First-principles data

[GGA-PBEsol] rhombohedral BaCO3 (space group R3m), [0001] axis strained uniaxially by +1.5%: incompressibility = 48 GPa; vs experiment: BaCO3 (witherite, Pnma): bulk modulus 50 GPa (isothermal, pressure derivative assumed 4, DAC compression)
[r²SCAN] tetragonal TiMoN (space group I41md): incompressibility = 232 GPa
[GGA-PBEsol] tetragonal In2PSb (space group P-4m2): incompressibility = 53 GPa
[GGA-PBEsol] cubic Pt3Au (space group Pm-3m): incompressibility = 258 GPa
[GGA-PBEsol] trigonal AuPd2InSn2 (space group P-3m1): incompressibility = 83 GPa
[GGA-PBEsol] NbRe2 (space group P-3m1): incompressibility = 314 GPa
[GGA-PBEsol] zinc-blende AlP (space group F-43m), +1.2% biaxial strain in the (001) plane: incompressibility = 83 GPa; vs experiment: unstrained AlP (F-43m): bulk modulus 95 GPa
[GGA-PBEsol] cubic PtRuAgAl (space group F-43m): incompressibility = 206 GPa
[GGA-PBEsol] beta-Li3N, [1-100] axis strained uniaxially by +3%: incompressibility = 61 GPa
[GGA-PBEsol] cubic Re (space group Fm-3m): incompressibility = 392 GPa; vs experiment: Re (P63/mmc): bulk modulus 372 GPa (300 K)
[GGA-PBEsol] hexagonal ScLiGe (space group P63mc): incompressibility = 73 GPa
[PBE+D3(BJ)] 2H-SnS2, [1-100] axis strained uniaxially by -1.5%: incompressibility = 37 GPa; vs experiment: unstrained SnS2 (P-3m1): bulk modulus 27.9 GPa
[PET-OMAD-S (machine-learned potential)] tetragonal HfSiSe (space group P4/nmm): incompressibility = 115 GPa
[GGA-PBEsol] B1 RbF, 1 GPa: incompressibility = 34 GPa; vs experiment: RbF (cubic, Fm-3m) at ambient pressure: bulk modulus 27.3 GPa (single crystal, 295 K, from single-crystal elastic constants)
[GGA-PBEsol] tetragonal HfVGe2 (space group P4/mmm) (remark: not the ground state): incompressibility = 118 GPa
[SevenNet-0 (machine-learned potential)] hexagonal TiMo2CN2 (space group P-6m2): incompressibility = 309 GPa